First-principles data

gaseous IrCp(vtms)(CO)⁺, doublet, cation of: carbonyl(cyclopentadienyl)(vinyltrimethylsilane)iridium; ωB97X-D3(BJ); Hirshfeld spin population on the vinyltrimethylsilane ligand: 0.18; carbonyl ligand Hirshfeld spin population: 0.08